First-principles data

## Y$_4$SiAsSe$_2$ in P2/m, monoclinic
DFT (r2SCAN) results
mean Bader charge (Y): 1.77 e
mean Bader charge (Si): -2.15 e
mean Bader charge (As): -1.92 e
mean Bader charge (Se): -1.50 e